r²SCAN+rVV10 predicts that Be-alloyed rock-salt MgO containing 1 Be in place of Mg per 16 formula units ((001) film at 0% biaxial strain, space group R3m) (remark: not checked against measurements) has an O weight at the valence band maximum (VBM) of 0.98, a proportion of the conduction band edge derived from oxygen states of 0.50, a proportion of the conduction band edge derived from magnesium states of 0.43 and a proportion of the conduction band edge derived from beryllium states of 0.07.

r²SCAN+rVV10 predicts that TiO2 (rutile phase, 8-f.u. supercell, 7 Ti replaced with Ge) (one quasi-random cell, stress-free, space group Immm) (remark: not checked against measurements) has an O weight at the valence band maximum (VBM) of 1, a proportion of the conduction band edge derived from titanium states of 0.80, a proportion of the conduction band edge derived from germanium states of 0.13 and a proportion of the conduction band edge derived from oxygen states of 0.07.

r²SCAN+rVV10 gives a perovskite SrTiO3 supercell of 4 formula units with 1 Ti replaced by Zn and 1 O removed (lowest arrangement found, stress-free, space group Cm) (remark: not checked against measurements; its symmetry isn't settled) an O weight at the valence band maximum (VBM) of 0.97 and a proportion of the conduction band edge derived from titanium states of 0.95.

r²SCAN+rVV10 predicts that rutile TiO2 with 1 Si for Ti in 8 formula units ((101) film clamped to the lattice of MoO2, space group P1) (remark: not checked against measurements) has an O weight at the valence band maximum (VBM) of 0.95, a Ti weight at the valence band maximum (VBM) of 0.05, a proportion of the conduction band edge derived from titanium states of 0.95 and a proportion of the conduction band edge derived from oxygen states of 0.05.

r²SCAN+rVV10 predicts that perovskite SrTiO3 ((110) film at +0.5% biaxial strain, space group P1) (remark: not checked against measurements; its symmetry isn't settled) has an O weight at the valence band maximum (VBM) of 0.98 and a proportion of the conduction band edge derived from titanium states of 0.94.

r²SCAN+rVV10 predicts that anatase-type TiO2 with Ti-site co-doping by 1 Be and 2 Ta per 8 formula units (lowest arrangement found, stress-free, space group P1) (remark: not checked against measurements) has an O weight at the valence band maximum (VBM) of 0.97 and a proportion of the conduction band edge derived from titanium states of 0.93.

r²SCAN+rVV10 predicts that Ruddlesden-Popper Sr2TiO4 with 2 K for Sr and 2 Ta for Ti in 4 formula units (lowest arrangement found, stress-free, space group P4mm) (remark: not checked against measurements) has an O weight at the valence band maximum (VBM) of 0.94 and a proportion of the conduction band edge derived from tantalum states of 0.94.

r²SCAN+rVV10 predicts that SrTiO3 (perovskite, 8 f.u. cell, 4 Y in place of Sr, 4 Al in place of Ti) (one quasi-random cell, stress-free, space group P1) (remark: not checked against measurements) has an O weight at the valence band maximum (VBM) of 0.94, a proportion of the conduction band edge derived from titanium states of 0.89 and a proportion of the conduction band edge derived from oxygen states of 0.09.

r²SCAN+rVV10 gives perovskite SrHfO3 with 2 Y for Sr and 1 Sr vacancy in 8 formula units (lowest arrangement found, stress-free, space group Pm) (remark: not checked against measurements) an O weight at the valence band maximum (VBM) of 0.94, a proportion of the conduction band edge derived from hafnium states of 0.78, a proportion of the conduction band edge derived from strontium states of 0.10 and a proportion of the conduction band edge derived from oxygen states of 0.08.

r²SCAN+rVV10 predicts that perovskite SrTiO3 with 3 Sr replaced by Ba in a supercell of 4 formula units (lowest arrangement found, (001) film clamped to the lattice of SrRuO3, space group P4mm) (remark: not checked against measurements; for one orientation of the dopants) has an O weight at the valence band maximum (VBM) of 0.99 and a proportion of the conduction band edge derived from titanium states of 0.96.

r²SCAN+rVV10 predicts that rutile TiO2 ((110) film strained 25% of the way to the lattice of IrO2, space group P42/mnm) (remark: not checked against measurements; its symmetry isn't settled; one mode may be slightly unstable) has an O weight at the valence band maximum (VBM) of 0.98 and a proportion of the conduction band edge derived from titanium states of 0.97.

r²SCAN+rVV10 predicts that rutile TiO2 ((001) film clamped to the lattice of WO2, space group I-4) (remark: not checked against measurements) has an O weight at the valence band maximum (VBM) of 0.95, a Ti weight at the valence band maximum (VBM) of 0.05, a proportion of the conduction band edge derived from titanium states of 0.94 and a proportion of the conduction band edge derived from oxygen states of 0.06.